DFT-PBEsol run on Sc2Ni8AlIn (Immm) finished: compression modulus = 155 GPa
optB88-vdW run on NaCaAt3 (P63/mmc) finished: volume per atom = 47.7 Å3/atom